Simulation summary

| crystal | space group | theory | result |
|---|---|---|---|
| Eu2HfO5 | Imm2, No. 44 | r²SCAN | largest atomic moment 5.95 μB; magnetisation 1.23 T; lead of parallel spins over the best other order 1 meV per magnetic atom |
| Na2AgP | P6_3/mmc, No. 194 | HSE | net magnetic moment 0.00 μB per atom |